* ZrVC₂ [R3̄m, rhombohedral], -1.2% uniaxial strain along [11-20]: LDA (VWN) density of states N(E) averaged over approximately EF ± 0.2 eV 0.452 states/eV per atom, mean magnitude of the group velocity on the Fermi surface 3.939 10⁵ m/s
* ordered Si₀.₅Ge₀.₅ [P6̄m2, hexagonal], -0.5% biaxial strain in the (10-10) plane: PBEsol strain energy per atom 0.660 meV per atom, average in-plane stress (tensile positive) -0.962 GPa